{"compound": "NiMg2Sr2F10", "space_group": "C2/m, monoclinic", "method": "PBE+U", "net moment [μB per atom]": 0.13}
{"compound": "Sn2Ge2SeSTe2", "space_group": "Pm, monoclinic", "system": "(001) plane strained biaxially by +3%, remaining dimensions unchanged", "method": "rev-vdW-DF2", "mean in-plane stress, positive in tension [GPa]": 1.944}
{"compound": "CdSiBi2", "space_group": "P-4m2, tetragonal", "method": "GGA-PBE", "remark": "without LO-TO splitting", "top optical phonon [cm⁻¹]": 211}
{"compound": "TiCs2PCl", "space_group": "P-6m2, hexagonal", "method": "r²SCAN", "net moment [μB per atom]": 0.38}
{"compound": "ZnCaPI", "space_group": "R3m, rhombohedral", "method": "PW91+U", "theoretical smallest direct gap [eV]": 1.850}
{"compound": "tungsten ditelluride (WTe2)", "system": "2D sheet, +0.8% in-plane biaxial strain", "method": "GGA-PBE", "lowest optical phonon at the zone centre (negative if imaginary) [cm⁻¹]": 118.3}
{"compound": "Al2GaLuO6", "space_group": "R3, rhombohedral", "system": "ε_biax = -1.2% in the (10-10) plane", "method": "GGA-PBEsol", "theoretical band gap [eV]": 3.73}
{"compound": "InCuAu2", "space_group": "P3m1, trigonal", "method": "GGA-PBEsol", "density [g/cm³]": 13.74, "mean distance to the nearest neighbour [Å]": 2.755, "lattice constant a [Å]": 2.966, "lattice constant c [Å]": 27.23, "mean distance from the Au site to its 12 nearest neighbours [Å]": 2.890}